We ran PBEsol on Mg2CuGaSe4 (space group Aem2) and found that its atomic volume is 23.7 A^3/atom.
We ran HSE06+D3(BJ) on ZnS2C2Se6F6 (space group R-3) (P = 4 GPa) (remark: doubtful) and found that its theoretical energy band gap is 0.28 eV.
When the iron cobalt nickel germanide Fe2CoNiGe8 (space group Immm) (biaxial ε_∥ = -0.8%, (010) plane) is calculated with SevenNet-0 (machine-learned potential), the atomic volume is 16.9 A^3/atom.
When intermetallic MnFe4Al3 (space group P4/mmm) (-1% uniaxial deformation along [001]) is calculated with PET-OMat-S (machine-learned potential), the E_strained − E_unstrained is 0.600 meV atom⁻¹ and the longitudinal stress in uniaxial tension (+) or compression (−) is -1.611 GPa.
We ran PBEsol on Zr5S4 (space group I4/m) (+1.5% biaxial strain in the (001) plane) and found that its atomic volume is 20.3 A^3/atom.
We ran PBEsol on intermetallic YZnAl (space group P63/mmc) (biaxial ε_∥ = -1.2%, (0001) plane) and found that its E_strained − E_unstrained is 2.692 meV atom⁻¹ and its ⟨σ_∥⟩ (tension positive) is -1.935 GPa.
We ran r2SCAN on the barium magnesium fluoride BaMgF4 (space group Cmcm) (+2% uniaxial deformation along [010]) and found that its E_strained − E_unstrained is 0.852 meV atom⁻¹ and its longitudinal stress in uniaxial tension (+) or compression (−) is 1.484 GPa.
When the copper lead sulfide Cu2PbS3 (space group Cc) is calculated with N12 (remark: doubtful: it includes the strain energy of another functional's geometry), the formation energy per atom is -0.14 eV/atom.
We ran PBEsol+DMFT on intermetallic Au5NiBi (space group P4/mmm) and found that its largest persistent d-electron local moment in the paramagnet is 0.652 μ_B and its largest instantaneous d-shell moment m_inst is 1.030 μ_B.
We ran r2SCAN on PtHg5 (space group P-62m) (remark: doubtful: it relaxed to a cell whose proportions differ from the given one's by over 8%) and found that its formation energy per atom is 0.16 eV/atom.
We ran LAK on AgCrP2S6 (space group P2/c) (remark: not the ground state) and found that its total magnetic moment per atom is 0.30 μ_B/atom.
When intermetallic Ru4Pt2NiAl7 (space group C2/m) is calculated with PET-OMat-S (machine-learned potential), the lowest ω_opt(Γ) (< 0 if imaginary) is 114.2 cm^-1.